We ran r²SCAN on monoclinic Cs4AuInSn3 in Cc and found that its atomic volume is 44 A^3/atom.
When monoclinic MnAlBO5 in P21/c is calculated with r²SCAN+U, the magnetic moment per atom is 0.0 μB/atom.